Simulation summary

Calculations on Y6Pd16Al7 [Fm-3m] with r²SCAN yield an energy of formation of -0.95 eV/atom.
With r²SCAN, we obtain for Ho2GeO5 [P21/c] an energy of formation of -3.22 eV/atom.
Calculations on KAuO [I4/mmm] with r²SCAN yield an energy of formation of -0.96 eV/atom.
Calculations on CsMg4B3N6 [Immm] with r²SCAN yield an energy of formation of -0.98 eV/atom.
With r²SCAN, we obtain for LaPd4Al [P4/mmm] an energy of formation of -0.88 eV/atom.
Calculations on LiSc2I2Br [I4/mmm] with r2SCAN+rVV10 yield an energy of formation of -1.13 eV/atom.
With r2SCAN+rVV10, we obtain for ZnBeS2 [Pmc21] an energy of formation of -1.08 eV/atom.
Calculations on Ti7C6Te [P63/mmc] with GGA-PBEsol yield an energy of formation of -0.84 eV/atom.
With r2SCAN+rVV10, we obtain for Mg18GeSe6S13 [R-3] an energy of formation of -1.54 eV/atom.
Calculations on Li8Zr7N12 [C2/m] with r²SCAN yield an energy of formation of -1.46 eV/atom.
With r²SCAN, we obtain for ThRu3 [P4/mbm] an energy of formation of -0.20 eV/atom.
With r2SCAN+rVV10, we obtain for NaInS2 [R-3m] an energy of formation of -1.12 eV/atom.
With r²SCAN, we obtain for La2BC [C2/m] an energy of formation of -0.39 eV/atom.
Calculations on Y5Au2Bi [I4/mcm] with r2SCAN+rVV10 yield an energy of formation of -0.81 eV/atom.
Calculations on TaNiPd [P4/nmm] with r²SCAN yield an energy of formation of -0.37 eV/atom.
With r²SCAN, we obtain for Co3In6Te [I4/mmm] an energy of formation of 0.04 eV/atom.
Calculations on Ca2Ni17 [R-3m] with r²SCAN yield an energy of formation of -0.04 eV/atom.
Calculations on Fe5Te4 [I4/m] with r²SCAN yield an energy of formation of -0.07 eV/atom.
Calculations on NbO(AsO4) [Pnma] with r²SCAN yield an energy of formation of -2.10 eV/atom.
Calculations on CrAlSi [Fdd2] with r²SCAN yield an energy of formation of -0.18 eV/atom.
With r2SCAN+rVV10, we obtain for K24Mg3InI32 [Fm-3m] an energy of formation of -1.54 eV/atom.
With r²SCAN, we obtain for KCuZrS3 [Cmcm] an energy of formation of -1.50 eV/atom.
Calculations on CuGa15As15At [Cm] with r2SCANh yield an energy of formation of -0.41 eV/atom.
With r2SCAN+rVV10, we obtain for AgIn5Se8 [Pmma] an energy of formation of -0.64 eV/atom.